Computed values

Q: What does HSE give for ordered PbSe0.2Te0.8 [C2/m] (biaxially strained by +1% in the (010) plane)?
A: The theoretical smallest valence-to-conduction band gap at the same k-point is 1.109 eV, the strain-induced change in total energy is 1.700 meV/atom and the mean in-plane stress σ_∥ (positive = tensile) is 0.809 GPa.